Computed values

When Hf5Si4 [P41212] is calculated with r2SCAN, the G-modulus is 95 GPa and the Young's modulus is 236 GPa.
We ran r2SCAN on Zr2Co17 [P63/mmc] and found that its G-modulus is 77 GPa and its Young's modulus is 203 GPa.
When β-arsenic telluride [R3̄m] is calculated with r2SCAN+D4, the G-modulus is 21 GPa and the Young's modulus is 52 GPa.
We ran r2SCAN on GaCo₄Fe [P3m1] and found that its G-modulus is 95 GPa and its Young's modulus is 244 GPa.
We ran r2SCAN on LaEu4O5 [I4/mmm] and found that its G-modulus is 66 GPa and its Young's modulus is 166 GPa.
We ran r2SCAN on TaSc₁₅Bi₁₆O₄₈ [R3] and found that its G-modulus is 46 GPa and its Young's modulus is 117 GPa.
When InZr₃N [Cmcm] is calculated with LDA, the G-modulus is 79 GPa and the Young's modulus is 200 GPa.
When MnNiAg₂O₄ [P2/c] is calculated with r2SCAN+U, the G-modulus is 43 GPa and the Young's modulus is 118 GPa.